Simulation summary

AuAs in #139 | PET-MAD-S 1.6 (machine-learned potential) | formation energy 0.1 eV/atom